Crystal, Symmetry, Method, Modulus of rigidity [GPa], Tensile modulus [GPa], Poisson coefficient, Calculated density [g/cm^3], Hydrostatic bulk modulus [GPa], A^U
Cr3Ni2Rh3, Immm, DFT (r2SCAN), 108, 273, 0.27, 9.49, 196, 0.76